Q: What does r2SCAN meta-GGA give for K migration by the interstitial mechanism in Cu2O in Pn-3m (path: the lowest for long-range travel, charge +1) (remark: a rival form or path lies close; it may have changed its form; not checked against measurements)?
A: The migration barrier at -2% biaxial strain in the (001) plane in the most favourable orientation is 0.272 eV.